Calculated properties

Within PBEsol, tellurium (Te) (Pm-3m) ((001) in-plane biaxial strain of -1.2%) is found to have a mean Fermi velocity of 16.12 10⁵ m/s and a mean in-plane stress, positive in tension of -1.580 GPa.
SnCuAg2 (Pmn21) (pressure: 15 GPa) was studied in PW91, where its density of states within about 0.2 eV of the Fermi level equals 0.226 states/eV per atom.
Within PBEsol, IrSi2 (Fm-3m) (under uniaxial strain of +1.2% in the [001] direction) is found to have a volume of 15.3 Å³ per atom.
TiSe2O6 (P21/c) was studied in PBE0+D3(BJ)-ATM, where its calculated band gap equals 4.70 eV.
In7P4As3 (R3m) was studied in PET-OMat-S (machine-learned potential), where its bulk modulus equals 53 GPa.
Within PBEsol+D3, SnSiO4 (P21212) is found to have a mean electron effective mass of 0.27 electron masses.
La2LuAl3O9 (Cmmm) (at 5 GPa) was studied in PBE, where its calculated smallest direct gap equals 3.637 eV.
Within MACE-MPA-0+D3(BJ) (machine-learned potential), W2SSe2Te (Cm) ([001]–[010] shear strain: +1.2%) is found to have an energy relative to the unstrained cell of 0.640 meV/atom and a shear stress of 0.807 GPa.
Within LDA, W2NbGe3Si3 (I4mm) ((100) in-plane biaxial strain of +2%) is found to have a density of states within about 0.2 eV of the Fermi level of 0.265 states/eV per atom.
Within PBEsol, ZnCu2Ni (P4/mmm) is found to have a density of states within about 0.2 eV of the Fermi level of 0.276 states/eV per atom and a mean Fermi velocity of 6.623 10⁵ m/s.
ordered HgS0.5Te0.5 (R-3m) (pressure: 3 GPa) was studied in AM05, where its volume equals 22.9 Å³ per atom.
Within PBE, GaTa2C MAX phase (under uniaxial strain of -0.5% in the [0001] direction) is found to have a volume of 14.4 Å³ per atom.
Within PBE, SnSi3 (P-4m2) (+2.25% uniaxial strain along [110]) is found to have an energy relative to the unstrained cell of 3.419 meV/atom and a uniaxial stress, positive in tension of 2.088 GPa.
ZrPI (P3m1) was studied in vdW-DF2, where its volume equals 31.3 Å³ per atom.
Within PBE, Al2Co (I4/mmm) is found to have a density of states within about 0.2 eV of the Fermi level of 0.494 states/eV per atom, a mean Fermi velocity of 3.190 10⁵ m/s, a shear modulus (Hill average) of 64.38 GPa, a Young's modulus (Hill average) of 167.8 GPa, a Drude plasma energy (mean over directions) of 3.470 eV and a Drude plasma energy (in the basal plane) of 3.752 eV.
Within PET-OMat-S+D3(BJ) (machine-learned potential), InAgCl4 (R-3m) is found to have a volume of 23.5 Å³ per atom.